| crystal | space group | functional | energy of formation [eV per atom] | experimental value |
|---|---|---|---|---|
| trigonal Br₆SbY | P312, #149 | HSE06+D3 | -1.35 | - |
| scheelite-type sodium periodate | - | rev-vdW-DF2 | -0.71 | formation enthalpy -429 kJ/mol (298 K) |
| AgMgInI6 | R3 | r²SCAN+rVV10 | -0.74 | - |
| Ac2Zr3O9 | Pmma | DFT (r2SCAN) | -3.74 | - |
| monoclinic BrF₂GeK | P2₁, #4 | r²SCAN+rVV10 | -2.12 | - |
| LaNiAsN | P4/nmm | DFT (r2SCAN) | -1.02 | - |
| monoclinic Cl₃H₂₀N₃Si₄ | P2, #3 | r²SCAN+rVV10 | -0.40 | - |
| monoclinic Al₆As₈Mg₆S₁₅ | P2/m, #10 | r²SCAN+rVV10 | -1.11 | - |
| orthorhombic PdPt₃S₄ | Cmmm, #65 | r²SCAN+rVV10 | -0.50 | - |
| triclinic BNaO₇P₂ | P-1, #2 | r²SCAN+rVV10 | -2.45 | - |
| cubic IrScTe | F-43m, #216 | DFT (r2SCAN) | -1.02 | - |
| orthorhombic O₃TiTl₂ | Cmcm, #63 | r²SCAN+rVV10 | -2.03 | - |